Calculated properties

Q: What does RPBE give for Fe incorporated on the Ga sublattice in GaAlN2 in Pmc2_1, No. 26 (1 in every 8 substituted) (remark: doubtful: it includes the strain energy of another functional's geometry)?
A: The substitution energy is 1.62 eV.

Q: What does DFT (PBEsol) give for Cl incorporated on the Te sublattice in Mn3Se2Te in P-3m1, No. 164 (1 in every 6 substituted) (remark: doubtful)?
A: The substitution energy is -0.66 eV.

Q: What does r2SCAN+rVV10 give for W incorporated on the Mo sublattice in MoRu in P-6m2, No. 187 (1 in every 18 substituted)?
A: The substitution energy is 0.07 eV.

Task: estimate the r2SCAN+D3(BJ) result for Sn incorporated on the Ga sublattice in GaBP2 in R3m, No. 160 (1 in every 7 substituted) (remark: doubtful).
Answer: substitution energy 2.39 eV